Calculated properties

According to PET-MAD-S 1.6 (machine-learned potential), Fr2NaGaCl3F3 (space group Fmm2, orthorhombic) (remark: doubtful: the cell and its end members may not have kept one structure) has a mixing enthalpy with respect to Fm-3m Fr2NaGaF6 and Fm-3m Fr2NaGaCl6 of 46.36 meV per atom.